Computed values

Calculations on monoclinic ScTaO$_4$(001) surface (C2/m) (on: cation) with r²SCAN yield a H$_2$O adsorption energy at a metal or metalloid cation site of -0.69 eV, a NH$_3$ adsorption energy at a metal or metalloid cation site of -0.75 eV and a relative energy of adsorption ΔE$_{ad}$(H$_2$O) − ΔE$_{ad}$(NH$_3$) at a surface metal or metalloid ion of 0.06 eV.

Calculations on Ni$_3$(BO$_3$)$_2$ kotoite(101) surface (on: cation) with r2SCAN+U yield a H$_2$O adsorption energy at a metal or metalloid cation site of -0.99 eV, a NH$_3$ adsorption energy at a metal or metalloid cation site of -1.14 eV and a relative energy of adsorption ΔE$_{ad}$(H$_2$O) − ΔE$_{ad}$(NH$_3$) at a surface metal or metalloid ion of 0.15 eV.

Calculations on norbergite-type Fe$_3$BO$_6$(121) surface (on: cation) with r2SCAN+U (remark: with the H2O split) yield a H$_2$O adsorption energy at a metal or metalloid cation site of -1.83 eV.

Calculations on trigonal MnTiV$_4$O$_{14}$(10$\bar{1}$0) surface (P$\bar{3}$) with r2SCAN+U yield a H$_2$O adsorption energy at a metal or metalloid cation site of -1.65 eV, a NH$_3$ adsorption energy at a metal or metalloid cation site of -2.04 eV and a relative energy of adsorption ΔE$_{ad}$(H$_2$O) − ΔE$_{ad}$(NH$_3$) at a surface metal or metalloid ion of 0.38 eV.

With r²SCAN, we obtain for rhombohedral SrMo$_2$O$_7$(01$\bar{1}$2) surface (R$\bar{3}$m) a H$_2$O adsorption energy at a metal or metalloid cation site of -0.85 eV, a NH$_3$ adsorption energy at a metal or metalloid cation site of -0.83 eV and a relative energy of adsorption ΔE$_{ad}$(H$_2$O) − ΔE$_{ad}$(NH$_3$) at a surface metal or metalloid ion of -0.02 eV.

Calculations on orthorhombic Nb$_2$O$_5$(001) surface (P2$_1$2$_1$2) (on: cation) with r²SCAN yield a H$_2$O adsorption energy at a metal or metalloid cation site of -0.99 eV, a NH$_3$ adsorption energy at a metal or metalloid cation site of -1.19 eV and a relative energy of adsorption ΔE$_{ad}$(H$_2$O) − ΔE$_{ad}$(NH$_3$) at a surface metal or metalloid ion of 0.20 eV.

With r²SCAN, we obtain for triclinic Bi$_4$AuMo$_2$ReO$_{16}$(100) surface (P1) a H$_2$O adsorption energy at a metal or metalloid cation site of -1.21 eV and a NH$_3$ adsorption energy at a metal or metalloid cation site of -2.11 eV.

With r²SCAN, we obtain for a (10-11) slab of hexagonal perovskite Ba₃DyRu₂O₉ a H$_2$O adsorption energy at a metal or metalloid cation site of -1.56 eV, a NH$_3$ adsorption energy at a metal or metalloid cation site of -1.38 eV and a relative energy of adsorption ΔE$_{ad}$(H$_2$O) − ΔE$_{ad}$(NH$_3$) at a surface metal or metalloid ion of -0.18 eV.

Calculations on the (01-12) surface of Fe2Mo3O12 (R-3) (on: cation) with r2SCAN+U yield a H$_2$O adsorption energy at a metal or metalloid cation site of -1.07 eV, a NH$_3$ adsorption energy at a metal or metalloid cation site of -1.36 eV and a relative energy of adsorption ΔE$_{ad}$(H$_2$O) − ΔE$_{ad}$(NH$_3$) at a surface metal or metalloid ion of 0.28 eV.

With r²SCAN, we obtain for monoclinic Hf$_5$W$_3$O$_{19}$(100) surface (C2) (remark: with the H2O split) a H$_2$O adsorption energy at a metal or metalloid cation site of -1.52 eV and a relative energy of adsorption ΔE$_{ad}$(H$_2$O) − ΔE$_{ad}$(NH$_3$) at a surface metal or metalloid ion of 0.22 eV.

Calculations on tetragonal TiSiO$_4$(100) surface (I4$_1$/amd) (on: cation) with r2SCAN+U yield a H$_2$O adsorption energy at a metal or metalloid cation site of -0.91 eV, a NH$_3$ adsorption energy at a metal or metalloid cation site of -1.11 eV and a relative energy of adsorption ΔE$_{ad}$(H$_2$O) − ΔE$_{ad}$(NH$_3$) at a surface metal or metalloid ion of 0.20 eV.

With r²SCAN, we obtain for the (01-18) surface of CaGe(BO3)2 (R-3c) a H$_2$O adsorption energy at a metal or metalloid cation site of -0.94 eV, a NH$_3$ adsorption energy at a metal or metalloid cation site of -1.25 eV and a relative energy of adsorption ΔE$_{ad}$(H$_2$O) − ΔE$_{ad}$(NH$_3$) at a surface metal or metalloid ion of 0.31 eV.

Calculations on orthorhombic VP$_2$O$_7$(100) surface (Fdd2) (on: cation) with r²SCAN yield a H$_2$O adsorption energy at a metal or metalloid cation site of -1.62 eV, a NH$_3$ adsorption energy at a metal or metalloid cation site of -1.93 eV and a relative energy of adsorption ΔE$_{ad}$(H$_2$O) − ΔE$_{ad}$(NH$_3$) at a surface metal or metalloid ion of 0.31 eV.

With r2SCAN+U, we obtain for the (100) surface of WO3 (P21/c) (on: cation) a H$_2$O adsorption energy at a metal or metalloid cation site of -0.94 eV, a NH$_3$ adsorption energy at a metal or metalloid cation site of -1.31 eV and a relative energy of adsorption ΔE$_{ad}$(H$_2$O) − ΔE$_{ad}$(NH$_3$) at a surface metal or metalloid ion of 0.36 eV.

With r2SCAN+U, we obtain for rhombohedral Cu$_3$VO$_4$(11$\bar{2}$0) surface (R3c) a H$_2$O adsorption energy at a metal or metalloid cation site of -0.47 eV, a NH$_3$ adsorption energy at a metal or metalloid cation site of -0.72 eV and a relative energy of adsorption ΔE$_{ad}$(H$_2$O) − ΔE$_{ad}$(NH$_3$) at a surface metal or metalloid ion of 0.25 eV.

Calculations on monoclinic GaIrV$_2$O$_8$(11$\bar{2}$) surface (C2/m) (on: cation) with r2SCAN+U yield a H$_2$O adsorption energy at a metal or metalloid cation site of -1.45 eV, a NH$_3$ adsorption energy at a metal or metalloid cation site of -2.39 eV and a relative energy of adsorption ΔE$_{ad}$(H$_2$O) − ΔE$_{ad}$(NH$_3$) at a surface metal or metalloid ion of 0.94 eV.

Calculations on trigonal Ag$_2$HfTeO$_6$(0001) surface (P$\bar{3}$1c) (on: cation) with r²SCAN yield a H$_2$O adsorption energy at a metal or metalloid cation site of -0.60 eV, a NH$_3$ adsorption energy at a metal or metalloid cation site of -0.83 eV and a relative energy of adsorption ΔE$_{ad}$(H$_2$O) − ΔE$_{ad}$(NH$_3$) at a surface metal or metalloid ion of 0.24 eV.

Calculations on cubic V$_2$MoO$_7$(100) surface (P2$_1$3) with r2SCAN+U yield a H$_2$O adsorption energy at a metal or metalloid cation site of -1.04 eV, a NH$_3$ adsorption energy at a metal or metalloid cation site of -1.37 eV and a relative energy of adsorption ΔE$_{ad}$(H$_2$O) − ΔE$_{ad}$(NH$_3$) at a surface metal or metalloid ion of 0.33 eV.

With r²SCAN, we obtain for orthorhombic CoGa$_3$Si$_2$O$_{10}$(110) surface (P2$_1$2$_1$2) (on: cation) a H$_2$O adsorption energy at a metal or metalloid cation site of -1.84 eV, a NH$_3$ adsorption energy at a metal or metalloid cation site of -2.34 eV and a relative energy of adsorption ΔE$_{ad}$(H$_2$O) − ΔE$_{ad}$(NH$_3$) at a surface metal or metalloid ion of 0.50 eV.

Calculations on orthorhombic Ti$_2$O$_3$(103) surface (Immm) (on: cation) with r2SCAN+U (remark: with the H2O split) yield a H$_2$O adsorption energy at a metal or metalloid cation site of -0.96 eV and a relative energy of adsorption ΔE$_{ad}$(CO) − ΔE$_{ad}$(H$_2$O) at a surface metal or metalloid ion of 0.03 eV.

Calculations on orthorhombic NiSeO$_3$(001) surface (Pnma) with r2SCAN+U yield a H$_2$O adsorption energy at a metal or metalloid cation site of -0.73 eV, a NH$_3$ adsorption energy at a metal or metalloid cation site of -0.93 eV and a relative energy of adsorption ΔE$_{ad}$(H$_2$O) − ΔE$_{ad}$(NH$_3$) at a surface metal or metalloid ion of 0.20 eV.

Calculations on the (111) surface of ceria (CeO2) (Fm-3m) with r²SCAN (remark: with the H2O split) yield a H$_2$O adsorption energy at a metal or metalloid cation site of -0.62 eV and a relative energy of adsorption ΔE$_{ad}$(H$_2$O) − ΔE$_{ad}$(NH$_3$) at a surface metal or metalloid ion of -0.04 eV.

Calculations on the (0001) surface of ilmenite CdTiO3 (R-3) (on: cation) with r2SCAN+U yield a H$_2$O adsorption energy at a metal or metalloid cation site of -0.90 eV, a NH$_3$ adsorption energy at a metal or metalloid cation site of -1.01 eV and a relative energy of adsorption ΔE$_{ad}$(H$_2$O) − ΔE$_{ad}$(NH$_3$) at a surface metal or metalloid ion of 0.11 eV.

Calculations on monoclinic CoGa$_5$O$_9$(100) surface (C2/m) (on: cation) with r²SCAN yield a H$_2$O adsorption energy at a metal or metalloid cation site of -1.14 eV, a NH$_3$ adsorption energy at a metal or metalloid cation site of -1.70 eV and a relative energy of adsorption ΔE$_{ad}$(H$_2$O) − ΔE$_{ad}$(NH$_3$) at a surface metal or metalloid ion of 0.56 eV.

With r2SCAN+U, we obtain for the (20-1) surface of RbZn2VMoO8 (P21/c) (on: cation) a H$_2$O adsorption energy at a metal or metalloid cation site of -0.76 eV, a NH$_3$ adsorption energy at a metal or metalloid cation site of -1.13 eV and a relative energy of adsorption ΔE$_{ad}$(H$_2$O) − ΔE$_{ad}$(NH$_3$) at a surface metal or metalloid ion of 0.37 eV.

With r2SCAN+U, we obtain for the (0001) surface of HgMnTeO6 (P312) (on: cation) a H$_2$O adsorption energy at a metal or metalloid cation site of -1.12 eV, a NH$_3$ adsorption energy at a metal or metalloid cation site of -1.64 eV and a relative energy of adsorption ΔE$_{ad}$(H$_2$O) − ΔE$_{ad}$(NH$_3$) at a surface metal or metalloid ion of 0.52 eV.

Calculations on monoclinic Sb$_2$O$_5$(100) surface (C2/c) with r²SCAN yield a H$_2$O adsorption energy at a metal or metalloid cation site of -1.06 eV, a NH$_3$ adsorption energy at a metal or metalloid cation site of -1.40 eV and a relative energy of adsorption ΔE$_{ad}$(H$_2$O) − ΔE$_{ad}$(NH$_3$) at a surface metal or metalloid ion of 0.34 eV.

Calculations on the (201) surface of MnTi7O16 (P2/m) with r²SCAN yield a H$_2$O adsorption energy at a metal or metalloid cation site of -1.36 eV, a NH$_3$ adsorption energy at a metal or metalloid cation site of -1.90 eV and a relative energy of adsorption ΔE$_{ad}$(H$_2$O) − ΔE$_{ad}$(NH$_3$) at a surface metal or metalloid ion of 0.53 eV.

With r²SCAN, we obtain for cubic HfV$_2$O$_7$(100) surface (Pa$\bar{3}$) (on: cation) a H$_2$O adsorption energy at a metal or metalloid cation site of -1.08 eV, a NH$_3$ adsorption energy at a metal or metalloid cation site of -1.42 eV and a relative energy of adsorption ΔE$_{ad}$(H$_2$O) − ΔE$_{ad}$(NH$_3$) at a surface metal or metalloid ion of 0.34 eV.

Calculations on the (211) surface of Ir2Mo3O12 (Ia-3d) (on: cation) with r2SCAN+U yield a H$_2$O adsorption energy at a metal or metalloid cation site of -1.66 eV, a NH$_3$ adsorption energy at a metal or metalloid cation site of -2.47 eV and a relative energy of adsorption ΔE$_{ad}$(H$_2$O) − ΔE$_{ad}$(NH$_3$) at a surface metal or metalloid ion of 0.82 eV.

Calculations on zircon DyVO$_4$(100) surface (on: cation) with r²SCAN yield a H$_2$O adsorption energy at a metal or metalloid cation site of -0.90 eV, a NH$_3$ adsorption energy at a metal or metalloid cation site of -1.00 eV and a relative energy of adsorption ΔE$_{ad}$(H$_2$O) − ΔE$_{ad}$(NH$_3$) at a surface metal or metalloid ion of 0.11 eV.

Calculations on monoclinic BaTi$_2$O$_5$(001) surface (C2) with r²SCAN yield a H$_2$O adsorption energy at a metal or metalloid cation site of -0.83 eV, a NH$_3$ adsorption energy at a metal or metalloid cation site of -0.71 eV and a relative energy of adsorption ΔE$_{ad}$(H$_2$O) − ΔE$_{ad}$(NH$_3$) at a surface metal or metalloid ion of -0.12 eV.